DFT results

crystal  case  theory  remark  E_t − E_v (+1/0), a-SiO₂ [eV]  E_CBM(a-SiO₂) − ε(+1/0) [eV]
interstitial O defect in the near-interface region of a SiO₂/4H-SiC(1-100) stack  on the amorphous SiO₂ side of interface 2 at 0.1 Å, 1 C + 2 Si neighbours in the +2 state and 2 Si in the -2 state  HSE06  one site in one model; this method missed its lab check  3.49  3.99